Simulation summary

1. reaction Rh(CH2CHCHCH2)(Cp)* → Rh(CH2CHCCH2)(Cp)* + H* on Rh(211) precovered with 7.3 CO per nm², 1.78 nm² cell: harmonic transition-state theory on rev-vdW-DF2 (remark: this method missed its lab check on clean surfaces' barriers; may be too fast, as any rise to the separated fragments isn't counted) log10 of the forward rate constant in s⁻¹ (200 °C) 5.6, log10 of the forward rate constant in s⁻¹ (300 °C) 6.8, log10 of the forward rate constant in s⁻¹ (400 °C) 7.8, log10 of the reaction probability per collision from the gas (300 °C, if the layer doesn't block it) 0.0
2. 4H-SiC (space group P63mc), S on C's site next to S on C's site, 4H polytype, charge +1, spin 1/2, on the hexagonal site of C and the quasi-cubic site of C, about Cs symmetry, nucleus: S with 4 Si at 2.12 to 2.29 Å, part of the defect, 2.29 Å from the atom with the most spin: HSE06 (remark: the isotropic part lacks core polarization) isotropic ³³S hyperfine coupling a 46.8 MHz, axial ³³S hyperfine coupling b (A∥ = a + 2b) 0.99 MHz
3. alpha-Al2O3 (space group R-3c), Ta substitutional on Al (Ta_Al), net spin 2 μB at charge 0 and 3 μB at charge -1: r²SCAN (remark: this method missed its lab check) transition level above valence band (0/-1) 5.97 eV, transition level below conduction band (0/-1) 1.18 eV
4. reaction Al(EtCp)(CH3)2* → Al(CH3)2* + (EtCp)* on Al/Ru-terminated RuAl(110): harmonic transition-state theory on r2SCAN+rVV10//rev-vdW-DF2 (remark: the same calculation in rev-vdW-DF2 missed its lab check on barriers; an adsorbate's ring lies on the surface, and has nearly left its metal; the slab's lower magnetic state isn't used; further bonds break past the saddle) log10 of the forward rate constant in s⁻¹ (200 °C) 11.7, log10 of the forward rate constant in s⁻¹ (300 °C) 12.1, log10 of the forward rate constant in s⁻¹ (400 °C) 12.4
5. amorphous multicomponent oxide with In, Ga and Zn cations in a mole ratio of 1:3:2, H atom (of a hydroxyl; nearest O at 0.970 and 1.96 Å; its O has Zn at 2.05 Å (which has 4 O), Zn at 2.15 Å (4 O), In at 2.30 Å (5 O)) at interstitial H (charge -1; as a hydroxyl; nearest metals Zn at 2.6 Å, Zn at 2.7 Å, Ga at 2.7 Å, In at 2.8 Å and Ga at 2.9 Å): LAK on r2SCAN geometries (remark: such values missed their lab check, which had only other elements; a learned potential made the glass; metals trap two of the electrons, and in HSE06 such forms are almost never as stable as charge +1) quadrupole coupling C_Q of ²H 0.279 MHz, field-gradient asymmetry η 0.06
6. amorphous multicomponent oxide with In, Ga and Zn cations in a mole ratio of 1:1:4, O atom (of those within 4 Å) whose 1s level changes most at an O vacancy (charge 0): HSE06 ΔSCF on r2SCAN geometries (remark: not checked against measurements; a learned potential made the glass; some sites may ionize in a larger cell; some sites include a lasting rearrangement of the glass) core-level O 1s binding-energy shift (relative to its element's mean in the defect-free film, mean over the 3 sites where it's bonded to 1 In, 1 Ga and 2 Zn) 0.09 eV, core-level O 1s binding-energy shift (relative to its element's mean in the defect-free film, mean over the 5 sites where it's bonded to 4 Zn) -0.05 eV
7. amorphous Si3N4 with 4.3 NH2 and 4.3 NH per nm², etch step (*N)3SiF + HF(g) + H2O(g) → (*N)2SiF2 + *NH + H2O(g) (HF breaking the Si-N back bond, with H2O as the proton's relay), at the Si that starts bonded to F at 1.61, N at 1.74, N at 1.74 and N at 1.75 Å, whose 1.74 Å bond breaks, 1.16 nm² cell: rev-vdW-DF2//r2SCAN+rVV10 (remark: not checked against measurements; one patch of a glass that a learned potential made; one site of one small amorphous model; the surface is metastable, as it has a lower form) co-adsorption energy of both molecules before reaction (negative if bound) -1.53 eV
8. α-quartz SiO2(0001) with 9.7 geminal silanols per nm², ordered monolayer of the silanetriol C6H3F5O3Si (O-H* + R-Si(OH)3 → O-Si(OH)2R* + H2O, R = pentafluorophenyl), 2.44 molecules per nm², 1 per cell: rev-vdW-DF2 (remark: this kind of calculation missed its lab check; such tilts were far too large; the silanes aren't cross-linked) tilt of the tails from the surface normal 51 degrees
9. Si0.5Ge0.5(100) with OH on each dimer's Si and H on its Ge, on alternate sides of the row, with adsorbed HCOOH, coverage 0.82 per nm², intact: HSE06-D3//r2SCAN+rVV10 (remark: not checked against measurements; one random arrangement of the alloy) adsorption energy (negative if bound) -0.82 eV
10. monoclinic HfO2 (space group P21/c), Zr on Hf's site next to a vacancy of O, charge +1, spin 1/2, on the O site with 3 Hf at a mean 2.08 Å, about C1 symmetry, nucleus: Hf with 6 O at 2.03 to 2.16 Å, 4.1 Å from the atom with the most spin: HSE06 (remark: the isotropic part lacks core polarization) principal ¹⁷⁷Hf hyperfine value (smallest in size) 82.0 MHz, principal ¹⁷⁷Hf hyperfine value (middle in size) 85.4 MHz, principal ¹⁷⁷Hf hyperfine value (largest in size) 108 MHz
11. reaction Ta((CH3)3CN)(N(CH3)2)3(NH2)* → Ta((CH3)3CN)(N(CH3)2)3* + NH2* on N-terminated ε-TaN(10-11): rev-vdW-DF2 (remark: this method puts whole depositions too far uphill) reaction energy (each species adsorbed separately) -1.11 eV
12. monoclinic ZrO2, complex of a C substitutional on O and a C substitutional on O (C_O–C_O), charge 0, on the O site with 4 Zr at 2.15 to 2.27 Å and the O site with 3 Zr at 2.05 to 2.16 Å: r²SCAN Bader charge of Zr (mean over 2 atoms 3.1 Å from the defect's centre) 2.61 e, Bader charge of O (one atom 3.2 Å from the defect's centre) -1.30 e, Bader charge of O (mean over 2 atoms 3.3 Å from the defect's centre) -1.33 e, Bader charge of O (one atom 3.4 Å from the defect's centre) -1.31 e, Bader charge of O (one atom 3.5 Å from the defect's centre) -1.29 e, Bader charge of O (one atom 4.1 Å from the defect's centre) -1.36 e
13. diamond cubic Si (space group Fd-3m), complex of a substitutional Au atom and the Cr interstitial (Au_Si–Cr_i), charge 0, spin 3/2, about C3v symmetry, nucleus: Cr with 9 Si at 2.51 to 2.75 Å and 1 Au at 2.61 Å, part of the defect and with the most spin: HSE06 (remark: transition-metal guests' couplings missed their lab check; may be spin-contaminated; sensitive to the k-mesh; the orbital term is left out, and may be large) principal ⁵³Cr hyperfine value (smallest in size) 14.8 MHz, principal ⁵³Cr hyperfine value (middle in size) 14.8 MHz, principal ⁵³Cr hyperfine value (largest in size) 16.2 MHz, core-polarization part of the isotropic ⁵³Cr hyperfine coupling 66.8 MHz
14. Ru(0001) (clean), band of the up-and-down vibration of H bonded to three Ru (one mode per cell) at the reacting site after the step OMe* → H2C=O* + H* (earlier: OMe is adsorbed alone), 1.0 nm² cell: PBEsol (remark: such values missed their lab check in r2SCAN+rVV10; the product may have lower forms) harmonic wavenumber 1216 cm-1
15. h-BN (space group P63/mmc), B on N's site next to Be on B's site, at the measured lattice, charge 0, spin 1/2, about Cs symmetry, nucleus: N with 3 B at 1.41 to 1.46 Å, 2.66 Å from the atom with the most spin, mean of 2 alike: HSE06 isotropic ¹⁴N hyperfine coupling a 0.84 MHz, axial ¹⁴N hyperfine coupling b (A∥ = a + 2b) 1.63 MHz, net spin on the atom (in its Voronoi cell) 0.029 electrons, net s spin on the atom (in its PAW sphere) 0.001 electrons, net p spin on the atom (in its PAW sphere) 0.020 electrons
16. Ir(111) (clean), band of the bend of SiH bonded to Cl and two Ir (the higher in wavenumber of 2 such; one mode per cell) at the reacting site before the step SiH2Cl* → SiH2* + Cl* (earlier: SiH2Cl2 dissociates at its bond to Cl), 1.0 nm² cell: rev-vdW-DF2 (remark: such values missed their lab check in r2SCAN+rVV10; one H had left the Si atom beforehand, which the equation doesn't show) harmonic wavenumber 726 cm-1
17. bare wurtzite ZnO(10-10), reaction Sn(NMe2)4 → Sn(NMe2)3* + NMe2* (dissociative adsorption), 1.34 nm² cell: rev-vdW-DF2//r2SCAN+rVV10 (remark: r2SCAN+rVV10 missed its lab check on barriers; a lower path may exist; charge probably enters the slab's conduction band, so it's sensitive to the k-mesh and method; crowded by its periodic images; the saddle may be that of another motion) reverse barrier 0.95 eV
18. N on O's site near the interface of amorphous Al2O3 on amorphous InGaZn4O7, 2.2 Å into the amorphous InGaZn4O7 from interface 1, at a site bonded to 4 Zn: HISS (remark: one site in one model; a metastable level in HSE06; includes a wider rearrangement of the stack; not converged with the cell's size; the same calculation in HSE06 missed its lab check) transition level above valence band of amorphous InGaZn4O7 (+4/+3) 2.40 eV, transition level above valence band of amorphous InGaZn4O7 (+3/+2) 1.49 eV
19. gaseous OsO2Cl, name: chlorodioxoosmium: binary-encounter-Bethe (BEB) theory on G0W0 levels//ωB97X-D3(BJ) (remark: not checked against measurements) total electron-impact ionization cross section at 100 eV 10.9 Å², total electron-impact ionization cross section at 200 eV 9.04 Å², total electron-impact ionization cross section at 500 eV 5.52 Å², total electron-impact ionization cross section at 1000 eV 3.40 Å²
20. amorphous In-Ga-Zn oxide (In:Ga:Zn = 10:1:1), In atom (neighbours O at 2.06, 2.16, 2.19 and 2.25 Å; H at 1.76 Å; nearest metal Zn at 3.12 Å; 1.76 Å from the defect) at interstitial H (charge -1; as H on metal; nearest metals In at 1.8 Å, In at 2.8 Å, Zn at 2.9 Å, Ga at 3.2 Å and In at 3.2 Å): HSE06 on r2SCAN geometries (remark: such values missed their lab check, which had only other elements; a learned potential made the glass; usually not the lowest form at this charge; includes a lasting rearrangement of the glass) quadrupole coupling C_Q of ¹¹⁵In -290 MHz, field-gradient asymmetry η 0.47
21. the aqueous conversion of [La(C2HO4)(H2O)7]²⁺ (capped square antiprismatic, singlet, ligand bound by 2 carboxyl O, protonated at carboxyl O) to [La(C2HO4)(H2O)8]²⁺ (capped square antiprismatic, singlet, ligand bound by 1 carboxyl O, protonated at carboxyl O), balanced by liquid water; ligand, in any protonation state: oxalate: ωB97M-V/SMD//B3LYP-D4 with no outer waters (remark: not checked against measurements) standard Gibbs energy change at 25 °C 9.5 kJ/mol
22. polar Pca2₁ ZrO2 with cation-site fractions of 6.25% Sc and 6.25% V, stress-free, one quasi-random Zr28Sc2V2O64 cell, uniform polarization reversal through the tetragonal structure: r²SCAN (remark: not checked against measurements) switching barrier 10.8 meV per formula unit, energy of the reversed state relative to the start, with the dopants left in place 0.9 meV per formula unit, spontaneous polarization (half the charge switched along c) 38.4 μC/cm²
23. amorphous multicomponent oxide with In, Ga and Zn cations in a mole ratio of 2:1:1, 19 O atoms (those within 4 Å of the defect) at an O vacancy with one H 2.6 Å away (charge -1; as H on metal; the missing O was bonded to 2 In and 2 Zn; the metals nearest to the vacant site are Zn at 1.6 Å, In at 1.9 Å, In at 2.1 Å, Zn at 2.5 Å and Zn at 3.5 Å): r²SCAN (remark: not checked against measurements; a learned potential made the glass; metals trap two of the electrons, and in HSE06 such forms are almost never as stable as charge +1; without the cell's charged background, about 0.2 eV higher per unit of positive charge) mean initial-state O 1s binding-energy shift (relative to the same atoms without the defect) -0.02 eV
24. wurtzite AlN (space group P63mc), Li on Al's site next to S on N's site, charge 0, spin 1/2, about Cs symmetry, nucleus: N with 3 Al at 1.89 to 1.90 Å and 1 Li at 2.21 Å, with the most spin: r2SCAN on HSE06 geometries quadrupole coupling eQVzz/h of ¹⁴N 4.97 MHz, net spin on the atom (in its Voronoi cell) 0.693 electrons
25. zircon-type ZrSiO4, complex of a F substitutional on O and a missing Zr atom (F_O–v_Zr), charge 0, spin 1/2, about C1 symmetry, nucleus: O with 1 Si at 1.69 Å and 1 Zr at 2.41 Å, with the most spin: HSE06 (remark: this charge is never the stable one) principal ¹⁷O hyperfine value (smallest in size) 90.2 MHz, principal ¹⁷O hyperfine value (middle in size) 93.6 MHz, principal ¹⁷O hyperfine value (largest in size) -303 MHz, core-polarization part of the isotropic ¹⁷O hyperfine coupling 111 MHz
26. Be-doped antipolar orthorhombic Pbca ZrO2 with 3.12% Be on the cation sites and 1.56% charge-compensating O vacancies on the O sites, clamped to the polar phase's (111) plane at -2% biaxial strain, in its own lowest orientation, one quasi-random Zr31BeO63 cell: HSE06 on r2SCAN+rVV10 geometries (remark: not checked against measurements) highest filled level relative to the polar Pca21 film's (aligned at the anions) 0.01 eV, lowest empty level relative to the polar Pca21 film's (aligned at the anions) 0.23 eV
27. monoclinic Ga2O3, Sb substitutional on Ga (Sb_Ga), charge +1, spin 1/2, on the Ga site with 6 O at a mean 2.00 Å, about Cs symmetry, nucleus: O with 3 Ga at 1.89 to 2.15 Å and 1 Sb at 2.09 Å, 2.09 Å from the atom with the most spin: r2SCAN on HSE06 geometries (remark: this charge is never the stable one) net spin on the atom (in its Voronoi cell) 0.076 electrons
28. Zr (space group P63/mmc), vacancy-mediated Na diffusion, on Zr's site, paired with a vacancy of Zr: RPBE on r2SCAN geometries (remark: the same calculation in r2SCAN missed its lab check on differences between solutes) activation energy of diffusion with equilibrium vacancies 2.58 eV, activation energy of diffusion at a fixed vacancy concentration 0.53 eV
29. ordered Hf0.5Zr0.5O2 (space group Pc), complex of an Al substitutional on Zr and a C substitutional on O (Al_Zr–C_O), polar orthorhombic phase, Hf and Zr in alternate (001) planes, charge 0, spin 1/2, on the O site with 1 Hf and 2 Zr at a mean 2.11 Å, about C1 symmetry, nucleus: Al with 3 O at 1.77 to 1.85 Å and 1 C at 1.94 Å, part of the defect, 1.94 Å from the atom with the most spin: DD-PBE0 on HSE06 geometries quadrupole coupling eQVzz/h of ²⁷Al -18.9 MHz, net spin on the atom (in its Voronoi cell) 0.013 electrons
30. tetragonal (P42/nmc) HfO2 with Ca on 3.12% of the cation sites and Mo on 3.12% of the cation sites, stress-free, one quasi-random Hf30CaMoO64 cell: LDA (remark: not checked against measurements) mean optical permittivity 5.27
31. ordered In0.5Al0.5P (space group P-4m2), Sn substitutional on P (Sn_P): DD-RSH-CAM (remark: a charge may not be stable; this method missed its lab check) highest stable charge 2 e
32. wet-etch cleavage of the Si-C bond of SiF3-CH2Cl by HF in water (cluster stand-in for an as-deposited or plasma-exposed low-k film), 3 further explicit waters, etchant at 1 mol/L, associative path: ωB97M-V/SMD//B3LYP-D4 (remark: this method missed its lab check) Gibbs energy of the reactant complex relative to the separated reactants (25 °C) 27.7 kJ/mol, Gibbs energy of the first transition state relative to the separated reactants (Si-F forms, Si-O forms and H transfer, 25 °C) 54.8 kJ/mol, Gibbs energy of the intermediate relative to the separated reactants (adduct, 25 °C) 22.6 kJ/mol, Gibbs energy of the second transition state relative to the separated reactants (Si-C breaks and H transfer, 25 °C) 124.6 kJ/mol, Gibbs energy of the product complex relative to the separated reactants (25 °C) -90.8 kJ/mol